compound & system & theory & remark & initial-state contribution to the Mo 3d5/2 core-level shift relative to Mo bonded to 2 O and 2 Cl in gas-phase MoO₂Cl₂ [eV] \\
\hline
Si(111) slab with every first-layer Si terminated by a single OH & Mo atom (in Cl2MoO2; bonded to 2 O and 2 Cl, and to 2 O of the surface) of reacted MoO2Cl2 (split into Cl2MoO (on O) and O (on Si)), at a coverage of 0.87/nm² & r²SCAN ΔSCF on r²SCAN+rVV10 geometries & not checked against measurements; an idealized termination; other products may be lower; less sure for a transition metal in a compound & -3.22 \\